Computed values

* monoclinic LaYTaNbO₈ (space group C2, no. 5): LAK (remark: doubtful: it includes the strain energy of another functional's geometry) excess enthalpy over a mechanical mixture of C2 LaYNb₂O₈ and C2 LaYTa₂O₈ 0.306 meV atom⁻¹